LaAgGa2 [Cmcm, No. 63] was studied in r²SCAN, where its density of states at the Fermi level equals 0.45 per eV per atom.
Within r²SCAN, Sc4Ni2Zn5 [P2/m, No. 10] is found to have a density of states at the Fermi level of 0.57 per eV per atom.